DFT (LDA) predicts that rock-salt SrO with 2 Be for Sr in 16 formula units (one quasi-random cell, stress-free, space group P-1, pseudocubic axes a ≤ b ≤ c) (remark: the same calculation in PBEsol on the r2SCAN+rVV10 structure missed its lab check) has a high-frequency dielectric constant along a of 3.72, an ion-clamped dielectric constant along b of 3.72 and an optical dielectric constant along the c axis of 3.70.

RPBE//rev-vdW-DF2 gives the reaction Ir(cod)Cp(g) + 69/2 O3(g) → Ir(s) + 13 CO2(g) + 69/2 O2(g) + 17/2 H2O(g) (cod: 1,5-cyclooctadiene) (remark: this method missed its lab check, putting depositions too far uphill) a reaction energy (electronic) of -122.45 eV, a reaction free energy at 200 °C with each gas at 1 bar of -136.29 eV, a reaction free energy at 300 °C with each gas at 1 bar of -139.31 eV and a reaction free energy at 400 °C with each gas at 1 bar of -142.24 eV.

ωB97X-D3(BJ) gives gaseous SiH2(CH2CH3)2 a dipole moment μ of 0.83 D.

r²SCAN+rVV10 predicts that interfacial W in the Cu(111)/two-layer graphene coincidence supercell (one solute atom per 0.66 nm², matched at 12:13 surface cells, rotated by 16.1°, graphene strained by -1.5% and -1.5%) (remark: not checked against measurements; an idealized interface, with no sites tried inside the graphene) has a solute segregation energy to the lowest-energy site from a substitutional site in bulk Cu (negative if bound) of 0.02 eV.

RPBE//rev-vdW-DF2 predicts that the reaction Si2Cl6* → 2 SiCl3* on Ni/Si-terminated NiSi(111) precovered with 0.6 iPr-dad per nm² (1.54 nm² cell, iPr-dad: 1,4-diisopropyl-1,4-diazabutadiene) (remark: only an estimate, as no saddle converged; the reactant is unbound in this method, so this means little) has an activation energy from the adsorbed reactant of 0.99 eV.

ωB97M-V/C-PCM//B3LYP-D4 predicts that the aqueous-phase hydrolysis of the Ta-O linkage by water in the TaO(OH)2-OTaO(OH)2 cluster representing Ta2O5 (3 further explicit waters, in pure water, hydrolysis) (remark: this method missed its lab check; the metal has fewer neighbors than in many solids, so may react far more easily than its film; the metal may hold too few waters; ωB97M-V's barriers on metals are below measured ones; forms with a further bridge, which can be much lower, were left out) has a Gibbs free energy barrier at 25 °C (largest rise from the reactants or any preceding minimum) of 68.7 kJ/mol and a log10(k_Eyring/s⁻¹) per bond at 25 °C in pure water of 0.8.

rev-vdW-DF2 gives the band of the symmetric Si-C stretch of CH3 bonded to Si (mixed with the symmetric Si-O stretch of O bonded to two Si; one mode per cell) at the reacting site before the step O-SiMe3* + SiH2(NEt2)2 → O-SiH2(NEt2)* + SiMe3(NEt2) (earlier: SiMe3(NMe2) binds at O-H and loses NMe2 as HNMe2) on α-cristobalite SiO2(101) with 4.9 single silanols per nm² (1.6 nm² cell) (remark: such values missed their lab check in r2SCAN+rVV10; less sure, as it couples to atoms that were held) a harmonic normal-mode frequency of 579 cm-1.

RPBE//rev-vdW-DF2 predicts that a H2 adsorbate on Al-terminated RuAl(100) bearing 5.6 I atoms nm⁻² (1.07 nm² cell) (remark: the same calculation in rev-vdW-DF2 missed its lab check on clean surfaces; a stray imaginary mode, so a lower structure may lie near) has a ΔE_ads (negative for stable adsorption) of 0.03 eV and an adsorption energy penalty vs. the clean surface (positive = weaker binding) of 0.02 eV.

DFT (r2SCAN) predicts that the Cr_i-C_Si complex in silicon (Si) (net spin 5 μB at charge +1 and 4 μB at charge 0, in a metastable form at charge +1) (remark: the pair isn't bound at some charges; such energies were too low in their lab check) has a vertical emission energy for radiative capture of an electron by the defect in charge state +1 of 0.08 eV and a vertical optical ionization energy, hole to the valence band, initial charge state +1 of 0.69 eV.

ωB97M-V/C-PCM//B3LYP-D4 predicts that the formation of SiF(OH)3 and GeH(SiH3)3 from HF and Si(OH)3(Ge(SiH3)3) in an aqueous medium (undissociated molecules at 1 mol/L in pure water, no explicit solvent) (remark: checked against only a few measurements) has a Gibbs free energy change for the reaction at 25 °C of -135.0 kJ/mol.

r²SCAN+rVV10 predicts that a free-standing (100) slab of nonpolar orthorhombic (Pbcn) Hf0.5Zr0.5O2 with 6 cation layers (indexed on a 4.9 × 5.7 × 5.2 Å cell, Hf and Zr in alternate planes, with 1 × (O replaced by NH) on each face per 30 Å² cell) (remark: not checked against measurements; it may have no barrier to the lower form; only metastable) has a mean OH–cation bond distance for surface OH with 1 cation neighbour of 1.98 Å and an avg. OH Bader charge (at the surface, bound to 1 cation) of -0.67 e.

HSE06 on r²SCAN geometries gives an O atom (bonded to 1 In, 1 Ga and 2 Zn; 2.65 Å from the defect) at an O vacancy (charge +2; the missing O was bonded to 3 In; nearest metals In at 2.5 Å, In at 2.6 Å, In at 3.0 Å, Zn at 3.2 Å and Zn at 3.4 Å) in amorphous In-Ga-Zn oxide (In:Ga:Zn = 3:1:2) (remark: such values missed their lab check; a learned potential made the glass; the sign means little, as η is near 1) a ¹⁷O quadrupolar coupling constant C_Q of -4.01 MHz.

PBEsol on HSE06 geometries predicts that the V_Ga-Sn_Ga complex in gallium nitride (GaN) (charge +1, spin 3/2, about Cs symmetry, nucleus: Ga with 4 N at 1.93 to 1.95 Å, 3.91 Å from the atom with the most spin) (remark: the ground state is unsure) has a ⁶⁹Ga quadrupole coupling constant of 9.95 MHz and a site spin magnetisation (Voronoi-cell integration) of 0.001 electrons.

r²SCAN ΔSCF predicts that the V_P-Zn_Ga complex in gallium phosphide (GaP) (charge +2, atom: Ga with 3 P at 2.29 to 2.30 Å, 2.9 Å from the defect) (remark: such values missed their lab check, which had only other elements; one k-point can split like atoms by about 0.3 eV) has a Ga 2p binding energy shift with respect to the pristine bulk of 1.13 eV, an initial-state Ga 2p binding-energy shift with respect to the pristine crystal of 1.23 eV and a ΔEB(Ga 2p) due to final-state effects (vs. the pristine host) of -0.10 eV.

r²SCAN ΔSCF on r²SCAN+rVV10 geometries predicts that a surface O atom (bonded to 2 Hf, and to Ta of the adsorbate; 0.2 Å below the adsorbate-free surface's top heavy atom) beside the adsorbed product of the step O-H* + Ta(NMe2)5 → O-Ta(NMe2)4* + HNMe2 on surface-hydroxylated m-HfO2(001) (7.6 OH_br/nm²) (coverage 0.95 per nm²) (remark: its lab check passed, but had no case like this; the product may have lower forms) has an O 1s core ionization energy (relative to the vacuum level of the surface with no adsorbate, calibrated using one experimental peak) of 535.04 eV, a ΔBE(O 1s) vs. the substrate peak of -0.26 eV, an initial-state O 1s chemical shift referenced to the substrate signal of -0.15 eV and an O 1s final-state shift vs. the substrate line of -0.11 eV.

RPBE//rev-vdW-DF2 predicts that SiH3Cl on the Si-terminated CoSi2(111) surface with a precoverage of 4.0 Cp per nm² (1.49 nm² cell) (remark: the same calculation in rev-vdW-DF2 missed its lab check on clean surfaces; the layer has a lower arrangement that the search missed) has a ΔE_ads (negative for stable adsorption) of 0.21 eV.

r²SCAN+rVV10 predicts that the band of the symmetric C-H stretch of CH3 bonded to Al (one mode per cell) at the reacting site after the step AlMe3 → AlMe2* + Me* on Ru(0001), with a quarter layer of O in hcp hollows (2×2) (1.0 nm² cell) (remark: not checked against measurements; the product may have lower forms) has an integrated IR absorption intensity per cell, polarised along the surface normal of 5.1 km/mol.

LC-ωPBE-D3(BJ)/SMD//B3LYP-D4 predicts that the cluster-model (Si10, H-capped, (100)-like) edge SiH(OH)-Si bond under oxidation by H2O2 with HCl in aqueous solution (3 further explicit waters, etchant at 1 mol/L, its parts already together, multistep oxidation) (remark: this method missed its lab check; in ωB97M-V/SMD it lies below a neighboring minimum, so is no barrier from that side) has a G_rel of the Si–O bond-forming, H-transfer transition state TS1 (25 °C, zero at separated reactants) of 40.4 kJ/mol.

rev-vdW-DF2 gives Rh(CH2CHCH2)(CO)2* dissociation into Rh(CO)2* and CH2CHCH2* on O-precovered Rh(111) (7.9 O/nm²) (1.01 nm² cell) (remark: the layer rearranges into a higher form than its reference, and a lower one may exist; the search may have missed a lower arrangement of the layer; DFT didn't follow the whole path) a Rh-C bond length in the transition state (breaking bond) of 2.36 Å, a magnitude of the TS imaginary frequency with the slab atoms held fixed of 119 cm-1, a net Bader charge on the adsorbate in the activated complex of 0.10 e and a zero-point energy correction to the forward activation energy of -0.04 eV.

rev-vdW-DF2 gives Zn_6/hydroxylated α-Al2O3(0001) with 15.3 μ-OH per nm² (unreacted with the surface) (remark: the same calculation in r2SCAN+rVV10 missed its lab check; the flat form isn't level) an E(heaped or upright) − E(flat-lying) of -0.10 eV.

r²SCAN + one-dimensional multiphonon theory with HSE06 coupling predicts that the Mn_B defect in c-boron nitride (net spin 2 μB at charge +2 and 1 μB at charge +1) (remark: other routes probably dominate; such values missed their lab check badly, and real capture can be far faster) has a hole-capture cross section of the +1 charge state at 300 K, direct multiphonon process of 3.1e-22 cm².

r²SCAN+rVV10 gives a surface N atom (bonded to 3 Al, and to Ti of the adsorbate; 0.2 Å above the adsorbate-free surface's top heavy atom) beside the adsorbed product of the step Ti(NMe2)4 → Ti(NMe2)3* + NMe2* on clean AlN(10-10) (coverage 1.08 per nm²) (remark: the product may have lower forms) a shortest N–Al bond of 1.92 Å, a longest N-Al bond distance of 2.05 Å and a nitrogen–titanium bond distance to the adsorbate of 2.05 Å.

r²SCAN ΔSCF on r²SCAN+rVV10 geometries gives a Si atom (bonded to 2 H and 2 N, and to O of the surface) of intact adsorbed SiH2(NEt2)2 on surface-hydroxylated m-ZrO2(-111) (4.5 OH_br/nm²) (coverage 0.75 per nm²) (remark: not checked against measurements; a bond of the surface opens) a core-electron binding-energy shift, Si 2p3/2, relative to Si bonded to 2 H and 2 N in SiH2(NEt2)2 gas of -0.40 eV, an initial-state part of the Si 2p3/2 shift (relative to Si bonded to 2 H and 2 N in gaseous SiH2(NEt2)2) of 1.10 eV and a final-state (screening) part of the Si 2p3/2 shift (relative to Si bonded to 2 H and 2 N in gaseous SiH2(NEt2)2) of -1.50 eV.

rev-vdW-DF2 gives Al(N(CH3)2)2Cp adsorbed on Al/Cu-terminated θ-CuAl2(101) (remark: this method missed its lab check on binding energies; the surface itself rearranges) a harmonic Gibbs free energy of adsorption at 10 Pa and 200 °C of -0.68 eV, a harmonic Gibbs free energy of adsorption at 10 Pa and 300 °C of -0.35 eV and a harmonic Gibbs free energy of adsorption at 10 Pa and 400 °C of -0.01 eV.

DFT (r2SCAN) gives lithium fluoride (LiF) (Fm-3m) (in shear on (110) along [1-10], other stresses relaxed) (remark: not checked against measurements; approximate; only a few wavevectors were tested) an ideal strength (true stress, limited by phonon instability) of 4.97 GPa and a shear strain (engineering) at the first loss of stability of 11.7 %.

DFT (r2SCAN) predicts that the (101) surface of Ga2O3 (C2/m) (β-gallia-type structure, axes b < c < a, β = 104°, 16.4 Å slab, relaxed in the 1×1 cell, a corrugated cut whose sides interlock by 1.27 Å, with Ga outermost on both sides) (remark: may depend on the slab's thickness; the clean faces are a reconstruction, which may need heat to form; may be a surface state) has an ionisation potential (vacuum level minus highest occupied level) of 7.24 eV.

DFT (r2SCAN) gives an H atom (neighbours Zn at 1.59 Å (which has 3 O), Zn at 1.78 Å (3 O); nearest O at 2.58 and 2.63 Å) at an O vacancy with one H 2.2 Å away (charge -1; as H on metal; the missing O was bonded to 2 In and 1 Zn; the metals nearest to the vacant site are In at 1.6 Å, In at 1.8 Å, Zn at 2.3 Å, In at 3.2 Å and In at 3.3 Å) in amorphous ternary oxide containing indium and zinc in a mole ratio of 1 to 1 (remark: such values missed their lab check, which had only other elements; a learned potential made the glass; the structure isn't a minimum in HSE06; it may ionize in a larger cell; metals trap two of the electrons, and in HSE06 such forms are almost never as stable as charge +1) a ²H quadrupolar coupling constant (C_Q) of 0.053 MHz and an asymmetry parameter of the nuclear quadrupole interaction of 0.59.

RPBE on r²SCAN geometries predicts that Au on Si's site in RhSi (Pnma) (rich limits set by the pure elements or spontaneous vacancies, ignoring other compounds) (remark: not checked against measurements) has a solution energy of Au under Rh-rich conditions, relative to bulk Au of 1.55 eV and a solution energy of Au under Si-rich conditions, relative to bulk Au of 3.13 eV.

LAK on r²SCAN geometries gives bulk GaP (F-43m) in which 3.12% of the gallium sites are occupied by beryllium (impurity density 7.7×10²⁰ cm⁻³) (periodic array of neutral dopants, at the undoped r2SCAN lattice, no spin-orbit coupling) (remark: not checked against measurements) a CBM-referenced L-valley energy of the dopant-free host of 0.230 eV, a doping shift ΔEL − ΔEc of the CB valley at L relative to the band edge of -0.005 eV, an Ec(Γ) − E_CBM in the undoped host of 0.665 eV and a shift of the Γ-point conduction band valley relative to EC after doping of -0.002 eV.

RPBE//rev-vdW-DF2 gives SiCl3 adsorbed on Ni-terminated δ-Ni2Si(100) (axes b < a < c) precovered with 7.6 O per nm² (1.05 nm² cell) (remark: the same calculation in rev-vdW-DF2 missed its lab check on clean surfaces; the surface itself rearranges; the layer rearranges into a higher form than its reference, and a lower one may exist; the layer has a lower arrangement that the search missed; may include a further rebuilding of the surface) a formation energy w.r.t. HCl(g) + SiH4(g) + H2(g) of -2.24 eV and an adsorption energy penalty vs. the clean surface (positive = weaker binding) of 0.56 eV.

r²SCAN+rVV10 predicts that MgCp2 adsorbed on Si0.5Ge0.5(100), with OH on each dimer's Si and H on its Ge, on alternate sides of the row (coverage 0.82 per nm², intact) (remark: one random arrangement of the alloy) has a shortest interfacial Mg-O bond, adsorbate Mg to substrate O of 2.19 Å, a maximum change in Mg–C bond length upon adsorption of 0.161 Å and a largest change in carbon-carbon bond length on adsorption of -0.010 Å.

hybrid DFT (HSE06) predicts that the Be_Si defect in 4H-silicon carbide (4H polytype, charge -1, spin 1/2, on the hexagonal site of Si, about Cs symmetry, nucleus: C with 1 Be at 1.83 Å and 3 Si at 1.85 to 1.86 Å, 3.21 Å from the atom with the most spin, mean of 2 alike) has a smallest-magnitude principal value of the ¹³C hyperfine tensor of 5.19 MHz, an A(¹³C) principal value (second largest in magnitude) of 5.36 MHz, a principal ¹³C hyperfine coupling constant of largest magnitude of 19.8 MHz and a core-polarization correction to the ¹³C Fermi-contact hyperfine coupling of -5.04 MHz.